Computed values

formula, space group, system, method, remark, result
α-Ge, -, "carbon-vacancy complex (C_Ge–V_Ge), at the measured lattice, charge -2, C3v symmetry, local vibrational mode: the only one, 2-fold degenerate", r2SCAN, -, ¹²C→¹³C isotope shift of the harmonic frequency for the defect's C atom -23.3 cm^-1
molybdenite (MoS2), "P63/mmc, #194", "chlorine–nitrogen complex (Cl_S–N_S), 2H polytype, at the measured lattice, charge -1, Cs symmetry, local vibrational mode: the 4th highest of 4, mostly of atoms other than the defect's N, in a phonon gap", r2SCAN, "its lab check passed, but had no case like this", change in harmonic vibrational frequency on ¹⁵N labelling of the ¹⁴N atom of the defect -0.4 cm^-1
alpha-quartz GeO2, -, "silicon–silicon complex (Si_Ge–Si_Ge), charge 0, C1 symmetry, local vibrational mode: the 3rd highest of 16", r2SCAN, "its lab check passed, but had no case like this; may lie within the host's longitudinal optical band", vibrational isotope shift Δν in the harmonic approximation with both Si atoms of the complex changed from ²⁸Si to ³⁰Si -7.5 cm^-1
zinc blende Si0.5Ge0.5, -, "carbon–hydrogen complex (C_Si–H_i), an ordered alloy, charge 0, C3v symmetry, local vibrational mode: the highest of 4, mainly a stretch of C-H", r2SCAN, -, H→D isotope shift of the defect's harmonic vibrational frequency -720.9 cm^-1; harmonic isotopic frequency ratio ω_H/ω_D (D substituted for the H atom of the defect) 1.362; ¹²C→¹³C isotope shift of the harmonic frequency for the defect's C atom -7.9 cm^-1
4H-SiC, "P63mc, #186", "gallium–magnesium complex (Ga_Si–Mg_Si), 4H polytype, charge 0, Cs symmetry, local vibrational mode: the 3rd highest of 3, mostly of atoms other than the defect's Mg, in a phonon gap", r2SCAN, "its lab check passed, but had no case like this", ²⁴Mg → ²⁶Mg isotope shift of the harmonic frequency (defect Mg atom substituted) -0.8 cm^-1
m-ZrO2, -, "lanthanum–nitrogen complex (La_Zr–N_O), charge 0, at a 4-fold site of O, C1 symmetry, local vibrational mode: the only one, mainly a stretch of O-N", r2SCAN, "its lab check passed, but had no case like this; may lie within the host's longitudinal optical band", change in harmonic vibrational frequency on ¹⁵N labelling of the ¹⁴N atom of the defect -14.2 cm^-1
sphalerite (ZnS), -, "hydrogen interstitial, charge -1, C2v symmetry, local vibrational mode: the 2nd highest of 3", r2SCAN, -, H→D isotope shift of the defect's harmonic vibrational frequency -309.5 cm^-1; harmonic isotopic frequency ratio ω_H/ω_D (D substituted for the H atom of the defect) 1.401
α-GaN, -, "boron–oxygen complex (B_Ga–O_N), charge +1, Cs symmetry, local vibrational mode: the 8th highest of 10, in a phonon gap", r2SCAN, "its lab check passed, but had no case like this", Δω_harm (¹¹B→¹⁰B at defect B) 5.4 cm^-1
zircon (ZrSiO4), -, "hydrogen interstitial, charge +1, C1 symmetry, local vibrational mode: the highest of 4, mainly a stretch of O-H", r2SCAN, "rough, as the stretch pulls hard on its neighbours", H→D isotope shift of the defect's harmonic vibrational frequency -867.5 cm^-1; harmonic isotopic frequency ratio ω_H/ω_D (D substituted for the H atom of the defect) 1.373; ¹⁶O → ¹⁸O isotope shift of the harmonic frequency for an O atom 1.00 Å from the defect H atom -10.4 cm^-1
monoclinic HfO2, -, "niobium–hydrogen complex (Nb_Hf–H_i), charge -1, C1 symmetry, local vibrational mode: the 2nd highest of 3", r2SCAN, -, H→D isotope shift of the defect's harmonic vibrational frequency -338.0 cm^-1; harmonic isotopic frequency ratio ω_H/ω_D (D substituted for the H atom of the defect) 1.373
zinc blende GaAs, -, "oxygen–vacancy complex (O_As–V_Ga), charge 0, C3v symmetry, local vibrational mode: the only one, 2-fold degenerate", r2SCAN, a nearby empty level may soften the modes too much; another spin is lower in r2SCAN, harmonic wavenumber shift Δν on substituting ¹⁸O for ¹⁶O at the defect's oxygen site -21.8 cm^-1
CuAu-I ordered In0.5Ga0.5As, "P-4m2, #115", "carbon–tellurium complex (C_As–Te_As), In and Ga in alternate (001) planes (the real alloy is mostly random), charge 0, Cs symmetry, local vibrational mode: the 3rd highest of 3", r2SCAN, -, ¹²C→¹³C isotope shift of the harmonic frequency for the defect's C atom -19.4 cm^-1